First-principles data

Q: What does r²SCAN+rVV10 give for Ca4DyO(BO3)3 (space group Cm)?
A: The volumetric mass density is 3.89 g cm⁻³ and the energy relative to competing phases is 6 meV atom⁻¹.

Task: estimate the DFT (r2SCAN) result for Ba1 Hf7 O16 Ru1 (space group P1).
Answer: volumetric mass density 9.20 g cm⁻³, energy relative to competing phases 154 meV atom⁻¹ and cohesive energy 7.32 eV atom⁻¹

Q: What does r²SCAN+rVV10 give for K3SmCl6 (space group R3)?
A: The volumetric mass density is 2.46 g cm⁻³ and the energy relative to competing phases is 54 meV atom⁻¹.

Q: What does r²SCAN+D4 give for rhombohedral Bi₂Te₃?
A: The volumetric mass density is 7.50 g cm⁻³ and the energy relative to competing phases is -64 meV atom⁻¹.
Experimentally, Bi2Te3 (R-3m) has a density of 7.862 g/cm³ (tellurobismuthite, Bi2Te2S type, 298 K, X-ray diffraction).

Task: estimate the r²SCAN+U result for Cu1 O3 Ti1 (space group P1̄).
Answer: volumetric mass density 5.04 g cm⁻³ and energy relative to competing phases 40 meV atom⁻¹

Task: estimate the DFT (r2SCAN) result for TaCoSi (space group Pnma).
Answer: volumetric mass density 11.38 g cm⁻³, energy relative to competing phases -119 meV atom⁻¹, cohesive energy 6.46 eV atom⁻¹ and density of states at the Fermi energy 0.22 per eV per atom

Q: What does r²SCAN+rVV10 give for Cu7Au (space group Fm-3m)?
A: The volumetric mass density is 10.96 g cm⁻³, the energy relative to competing phases is 26 meV atom⁻¹, the cohesive energy is 4.09 eV atom⁻¹ and the density of states at the Fermi energy is 0.28 per eV per atom.

Task: estimate the r²SCAN+rVV10 result for InAsS4 (space group I-4).
Answer: volumetric mass density 3.48 g cm⁻³, energy relative to competing phases 84 meV atom⁻¹ and cohesive energy 3.31 eV atom⁻¹